| formula | space group | method | static relative permittivity |
|---|---|---|---|
| UGeO4 | I41/a | r2SCAN+U and HSE06 | 23.3 |